## La6Ga2Ge (Immm)
r2SCAN meta-GGA results
formation enthalpy: -0.50 eV/atom